First-principles data

The vacancy-aluminum pair (V_N–Al_Si) in beta-trisilicon tetranitride (charge +1, spin 1/2, on the N site with 3 Si at a mean 1.73 Å, about Cs symmetry, nucleus: N with 3 Si at 1.69 to 1.76 Å, 1.69 Å from the atom with the most spin) was studied in HSE (remark: this charge is never the stable one), where its ¹⁴N principal hyperfine coupling constant (smallest in magnitude) equals 14.2 MHz, its nitrogen-14 hyperfine interaction tensor eigenvalue with the middle absolute value equals 14.4 MHz, its ¹⁴N HFC tensor principal value of greatest magnitude equals 23.8 MHz and its core spin-polarisation contribution to the ¹⁴N Fermi contact term equals -2.83 MHz.